DFT results

Calculations on Na on Hf's site in monoclinic HfO2 (P21/c) (net spin 1 μB at charge -2 and 0 μB at charge -3) with HSE06 (remark: one charge is never the lowest (negative U); such barriers missed their lab check, and real ones can be far lower) yield a classical e⁻ capture barrier (CCD curve crossing, q_initial = -2) of 0.95 eV.

With HSE06, we obtain for copper substituting for gallium in alpha-gallium mononitride (net spin 1 μB at charge -1 and 0 μB at charge -2) (remark: such barriers missed their lab check, and real ones can be far lower) a classical e⁻ capture barrier (CCD curve crossing, q_initial = -1) of 0.01 eV and a Marcus-theory energy barrier to electron capture, initial charge -1 of 0.02 eV.

With DD-r2SCAN, we obtain for a germanium substitutional complexed with interstitial hydrogen in diamond cubic elemental silicon (net spin 1 μB at charge 0 and 0 μB at charge -1, in a metastable form at charge 0) (remark: one charge is never the lowest (negative U); from an extrapolated curve; such barriers missed their lab check, and real ones can be far lower) a classical e⁻ capture barrier (CCD curve crossing, q_initial = 0) of 0.79 eV and a ΔEb for hole capture, q = -1 (classical, from potential energy curves along the configuration coordinate) of 0.25 eV.

Calculations on Nb on Si's site in 4H-SiC (P63mc) (on the quasi-cubic site of Si, net spin 1 μB at charge 0 and 2 μB at charge -1) with HSE06 (remark: such barriers missed their lab check, and real ones can be far lower) yield a classical e⁻ capture barrier (CCD curve crossing, q_initial = 0) of 0.00 eV and a Marcus-theory energy barrier to electron capture, initial charge 0 of 0.00 eV.

With r²SCAN, we obtain for a silicon vacancy defect in alpha-quartz silicon(IV) oxide (P3_221) (net spin 1 μB at charge -1 and 0 μB at charge -2, in a metastable form at charge -1) (remark: one charge is never the lowest (negative U); such barriers missed their lab check, and real ones can be far lower) a classical e⁻ capture barrier (CCD curve crossing, q_initial = -1) of 1.04 eV, a Marcus-theory energy barrier to electron capture, initial charge -1 of 1.29 eV and a Marcus activation energy for hole capture by the defect in charge state -2 of 0.69 eV.

Calculations on germanium substituting for nitrogen in beta-trisilicon tetranitride (on the N site with 3 Si neighbours at a mean 1.74 Å, net spin 1 μB at charge -2 and 0 μB at charge -3) with HSE06 (remark: it has rearranged away from the named sites; one charge is never the lowest (negative U); from an extrapolated curve; such barriers missed their lab check, and real ones can be far lower) yield a ΔEb for hole capture, q = -3 (classical, from potential energy curves along the configuration coordinate) of 2.25 eV.

Calculations on an oxygen vacancy defect in beta-gallium sesquioxide (C2/m) (on the O site with 3 Ga neighbours at a mean 1.87 Å, net spin 1 μB at charge +1 and 0 μB at charge 0, in a metastable form at charge +1) with r²SCAN (remark: one charge is never the lowest (negative U); the host also self-traps holes; from an extrapolated curve; such barriers missed their lab check, and real ones can be far lower) yield a ΔEb for hole capture, q = 0 (classical, from potential energy curves along the configuration coordinate) of 0.00 eV.